{"compound": "In4SnS7", "space_group": "Pc", "method": "r2SCAN+rVV10 shifted to the HSE06 gap", "calculated onset above band gap [eV]": 0.29, "onset of direct absorption at 10 per μm [eV]": 3.45, "direct absorption at 589 nm [per μm]": 0.00, "efficiency of an ideal solar cell 0.5 μm thick by direct absorption [%]": 6.2}
{"compound": "Ti2PbC MAX phase", "method": "r²SCAN", "mean Bader charge (Ti) [e]": 1.49, "mean Bader charge (Pb) [e]": -0.82, "mean Bader charge (C) [e]": -2.16}
{"compound": "La2PdPt2", "space_group": "Immm, orthorhombic", "method": "r²SCAN", "plasma frequency [eV]": 4.17, "rms Fermi velocity [×10⁵ m/s]": 5.31, "resistivity times mean free path [×10⁻¹⁶ Ω m²]": 16.0, "lowest plasma frequency [eV]": 3.59, "highest plasma frequency [eV]": 4.58, "resistivity times mean free path along best axis [×10⁻¹⁶ Ω m²]": 13.5}
{"compound": "Sr4TeSe3", "space_group": "P2/c, monoclinic", "method": "r2SCAN+rVV10", "electron density of states mass [m_e]": 0.91, "effective density of conduction states at 300 K [per cm³]": 2.2e+19, "distance to the next conduction band [eV]": 0.00, "hole mass [m_e]": 0.82, "hole density of states mass [m_e]": 0.91, "effective density of valence states at 300 K [per cm³]": 2.2e+19}
{"compound": "Ca3Ag2Zn9", "space_group": "Immm, orthorhombic", "method": "r²SCAN", "interband ε2 (3 eV)": 7.7, "interband ε2 (5 eV)": 4.3}
{"compound": "LaY2P3", "space_group": "Immm", "method": "r²SCAN", "wavelength (dip in reflectance) [nm]": 520, "reflectance (dip in reflectance) [%]": 32}
{"compound": "Ba3SrSn12", "space_group": "Pmm2", "method": "r²SCAN", "electrons per atom (filled shells, Ba 5p)": 6.0, "band centre from the Fermi level (filled shells, Ba 5p) [eV]": -14.11, "electrons per atom (filled shells, Sn 5s)": 1.7, "band centre from the Fermi level (filled shells, Sn 5s) [eV]": -6.83, "electrons per atom (filled shells, Sn 5p)": 2.8, "band centre from the Fermi level (filled shells, Sn 5p) [eV]": -2.70}
{"compound": "LiBaHf2F11", "space_group": "I4/m, tetragonal", "method": "r2SCAN shifted to the HSE06 gap", "refractive index at 589 nm (across c)": 1.56, "refractive index at 589 nm (along c)": 1.57}
{"compound": "AcHIBr", "space_group": "R3m, rhombohedral", "method": "r2SCAN+rVV10 shifted to the HSE06 gap", "refractive index at long wavelengths": 2.06, "electronic permittivity": 4.24, "refractive index at 589 nm": 2.12, "birefringence at long wavelengths": 0.038, "birefringence at 589 nm": 0.044, "Abbe number": 24}
{"compound": "Sr6Bi2NSe", "space_group": "P2_1/c, monoclinic", "method": "r2SCAN+rVV10", "calculated band gap with spin-orbit coupling [eV]": 0.00}
{"compound": "Ag2CuMnF8", "space_group": "I-4m2", "method": "HSE", "sizes of the largest moments within atomic spheres (Mn) [μB]": 3.25}
{"compound": "CoTi3Sn2(PO4)6", "space_group": "P1, triclinic", "method": "r2SCAN+U", "nearest neighbours (P–O) [Å]": 1.50, "nearest neighbours (Ti–O) [Å]": 1.85, "nearest neighbours (Co–O) [Å]": 2.01, "nearest neighbours (Sn–O) [Å]": 2.17}
{"compound": "BiSn2Te4", "space_group": "Fdd2, orthorhombic", "method": "r2SCAN+rVV10", "elastic constant (C44) [GPa]": 12.6, "elastic constant (C55) [GPa]": 13.8, "elastic constant (C66) [GPa]": 25.2}
{"compound": "Y2ScAgO", "space_group": "P4/mmm", "method": "r²SCAN", "volume [Å³ per atom]": 19.9}
{"compound": "La2Ni4CuAs3", "space_group": "P-4m2, tetragonal", "method": "r²SCAN", "electrons per atom (filled shells, La 5d)": 2.4, "band centre from the Fermi level (filled shells, La 5d) [eV]": -2.94, "electrons per atom (filled shells, La 4f)": 0.2, "band centre from the Fermi level (filled shells, La 4f) [eV]": -2.04, "electrons per atom (filled shells, Ni 3d)": 8.9, "band centre from the Fermi level (filled shells, Ni 3d) [eV]": -1.87}
{"compound": "Hf4TiPd", "space_group": "P4/mmm, tetragonal", "method": "r²SCAN", "nearest neighbours (Hf–Pd) [Å]": 2.87, "nearest neighbours (Hf–Ti) [Å]": 3.03}
{"compound": "TiF4", "space_group": "C2/c, monoclinic", "method": "r2SCAN+rVV10", "mean electron mass [electron masses]": 10.00}
{"compound": "Ti3Rh4Ga", "space_group": "Pmma, orthorhombic", "method": "r²SCAN", "nearest neighbours (Ti–Rh) [Å]": 2.60, "nearest neighbours (Rh–Ga) [Å]": 2.66}
{"compound": "Sn8Sb3", "space_group": "R-3m, rhombohedral", "method": "r2SCAN+rVV10", "mean Bader basin volume (Sn) [Å³]": 27.3, "mean Bader basin volume (Sb) [Å³]": 31.4}
{"compound": "Mg12RhCu6", "space_group": "Im-3, cubic", "method": "r²SCAN", "field gradient's asymmetry (Cu)": 0.94, "quadrupole coupling size (Cu) [MHz]": 7.27, "highest NQR line (Cu) [MHz]": 4.14}
{"compound": "Mg2Pd4Au3", "space_group": "C2/m", "method": "r²SCAN", "resistivity times mean free path along worst axis [×10⁻¹⁶ Ω m²]": 19.3}
{"compound": "Ca4Ag2Ge", "space_group": "R-3m, rhombohedral", "method": "r²SCAN", "colour CIELAB (L*)": 83, "colour CIELAB (a*)": -6, "colour CIELAB (b*)": 7, "colour CIELAB (C*)": 9}
{"compound": "SrHf(AsO4)2", "space_group": "P-3", "method": "r2SCAN with spin–orbit coupling", "valence spin splitting [meV]": 0.00, "valence spin splitting coefficient α [eV Å]": 0.00, "conduction spin splitting [meV]": 0.00, "conduction spin splitting coefficient α [eV Å]": 0.00}
{"compound": "CeFe4B4", "space_group": "P42/n", "method": "r²SCAN", "field gradient Vzz (Fe) [×10²¹ V/m²]": -3.99, "field gradient's asymmetry (Fe)": 0.79, "field gradient Vzz (B) [×10²¹ V/m²]": 1.07, "field gradient's asymmetry (B)": 0.31, "quadrupole coupling size (B) [MHz]": 1.05, "highest NQR line (B) [MHz]": 0.535}
{"compound": "P5N5Br10", "space_group": "P-1", "method": "r2SCAN+rVV10", "distance to the next valence band [eV]": 0.00}
{"compound": "BaTa2O6", "space_group": "P-31m, trigonal", "method": "r²SCAN", "gap slope with pressure [meV/GPa]": 4.6, "calculated gap slope with log volume [eV]": -0.39, "calculated least direct gap slope with log volume [eV]": -1.65, "hydrostatic bulk modulus [GPa]": 83.5}
{"compound": "MnAgZn3", "space_group": "Cmcm, orthorhombic", "method": "r²SCAN", "net moment [μB per atom]": 0.00}
{"compound": "TiPdCuAu", "space_group": "I-4m2, tetragonal", "method": "r²SCAN", "electrons per atom (filled shells, Au 5d)": 9.6, "band centre from the Fermi level (filled shells, Au 5d) [eV]": -5.47}
{"compound": "ZnGa2Te2Se2", "space_group": "C2", "method": "r2SCAN+rVV10", "mean Bader charge (Zn) [e]": 0.69, "mean Bader charge (Ga) [e]": 0.88, "mean Bader charge (Te) [e]": -0.47, "mean Bader charge (Se) [e]": -0.75}
{"compound": "C7H14N4O3", "space_group": "P-1", "method": "r2SCAN+rVV10", "mean Bader charge (C) [e]": 0.72, "mean Bader charge (H) [e]": 0.30, "mean Bader charge (O) [e]": -1.27, "mean Bader charge (N) [e]": -1.34}
{"compound": "V2CrIr2CuAl2", "space_group": "P-4m2, tetragonal", "method": "r²SCAN", "volume [Å³ per atom]": 13.3}
{"compound": "YZr5In6", "space_group": "Immm, orthorhombic", "method": "r²SCAN", "net moment [μB per atom]": 0.09}